Simulation summary

Q: What does transition-state theory on rev-vdW-DF2//r2SCAN+rVV10 give for tetrakis(dimethylamido)molybdenum adsorbed on a full inhibitor layer of acetylacetone (enol) (bound by Hacac + OH* → C5H7O2* + H2O; 3.6 per nm²), less one molecule per cell, on amorphous Al2O3 with 7.2 OH per nm² (1.11 nm² cell, gas at 10 Pa) (remark: not checked against measurements; one patch of a glass that a learned potential made; the slab has a lower form; with estimated vibrations)?
A: The log10 of the fractional coverage of physisorbed or chemisorbed intact molecules in equilibrium with the gas at 250 °C, not counting reactions is -9.6.

Q: What does transition-state theory on optB88-vdW//r2SCAN+rVV10 give for MoCl5 adsorbed on a full inhibitor layer of (3-aminopropyl)triethoxysilane (bound by APTES + H* → SiC7H18NO2* + C2H6O; 1.4 per nm²), less one molecule per cell, on a-SiO2 (4.1 OH/nm²) (1.45 nm² supercell, gas pressure 10 Pa) (remark: not checked against measurements; one patch of a glass that a learned potential made; the slab has a lower form; with estimated vibrations)?
A: The log10 of the fractional coverage of physisorbed or chemisorbed intact molecules in equilibrium with the gas at 400 °C, not counting reactions is -2.4.

Task: estimate the transition-state theory on rev-vdW-DF2//r2SCAN+rVV10 result for tetrakis(dimethylamido)hafnium adsorbed on a full inhibitor layer of C6H6 (bound by C6H6 → C6H6*; 2.5 per nm²), less one molecule per cell, on clean Ru(0001) surface (1.57 nm² supercell, gas pressure 10 Pa) (remark: not checked against measurements; the inhibitors move aside, over an unknown barrier; with estimated vibrations).
Answer: log10 of the fractional coverage of physisorbed or chemisorbed intact molecules in equilibrium with the gas at 250 °C, not counting reactions -12.2

Q: What does transition-state theory on optB88-vdW//r2SCAN+rVV10 give for bis(dimethylamino)dimethylsilane adsorbed on amorphous Si3N4 with 4.3 NH2 and 4.3 NH per nm² (1.16 nm² cell, gas at 10 Pa) (remark: not checked against measurements; one patch of a glass that a learned potential made; the slab has a lower form)?
A: The log10 of the fractional coverage of physisorbed or chemisorbed intact molecules in equilibrium with the gas at 250 °C, not counting reactions is -6.1.

Q: What does transition-state theory on HSE06-D3(BJ)//r2SCAN+rVV10 give for (cyclopentadienyl)tris(dimethylamido)hafnium adsorbed on a full inhibitor layer of benzenethiol (bound by PhSH + OH* → C6H5S* + H2O; 4.2 per nm²) on a-HfO2 (6.7 OH/nm²) (1.19 nm² supercell, gas pressure 10 Pa) (remark: not checked against measurements; one patch of a glass that a learned potential made; with estimated vibrations)?
A: The log10 of the fractional coverage of physisorbed or chemisorbed intact molecules in equilibrium with the gas at 250 °C, not counting reactions is -7.6.

Q: What does transition-state theory on r2SCAN+rVV10 give for Mo(CO)6 adsorbed on a full inhibitor layer of iodoethane (bound by EtI → C2H4* + I* + ½ H2; 2.7 per nm²) on bare W(110) (1.48 nm² cell, gas at 10 Pa) (remark: not checked against measurements; with estimated vibrations)?
A: The log10 of the fractional coverage of physisorbed or chemisorbed intact molecules in equilibrium with the gas at 250 °C, not counting reactions is -8.9.

Task: estimate the transition-state theory on rev-vdW-DF2//r2SCAN+rVV10 result for tricarbonyl(cycloheptatriene)molybdenum adsorbed on a full inhibitor layer of acetic acid (bound by AcOH → C2H3O2* + ½ H2; 5.6 per nm²), less one molecule per cell, on bare TiN(100) (1.78 nm² cell, gas at 10 Pa) (remark: not checked against measurements; with estimated vibrations).
Answer: log10 of the fractional coverage of physisorbed or chemisorbed intact molecules in equilibrium with the gas at 250 °C, not counting reactions -7.6